First-principles data

When V6GaGe in Pm-3 (-1% biaxial strain in the (001) plane) is calculated with PBEsol, the magnetic moment per atom is 0.00 μ_B/atom.

We ran WC on nickel(II) oxide (NiO) in R-3m (+1.2% biaxial strain in the (11-20) plane) and found that its magnetic moment per atom is 0.00 μ_B/atom.